Computed values

r2SCAN predicts that Au3LaZn5 in P4/nmm, tetragonal (NSP calculation) has an E_f of -0.41 eV per atom. r2SCAN+rVV10 predicts that Mg5P2Te2 in Pbam, orthorhombic has an E_f of -0.81 eV per atom.